When the water-solvated [SrF(OH)(H2O)6] complex (distorted dodecahedral, singlet) is calculated with ωB97M-V/SMD//B3LYP-D4 with no outer waters, the Wiberg bond order from Sr to F is 0.04, the Wiberg bond order from Sr to hydroxide is 0.07, the lowest Wiberg bond order from Sr to water is 0.04 and the highest Wiberg bond order from Sr to water is 0.05.